orthorhombic Al3Ni5 [Cmmm], O at a vacancy of Ni near Ni on Al's site, replacing one 4j Al atom, with the a axis shorter than b by RPBE (remark: not checked against measurements; probably only metastable against splitting into two defects) -> formation energy relative to that of off-center O on Al's site, at the 4j Al site -0.66 eV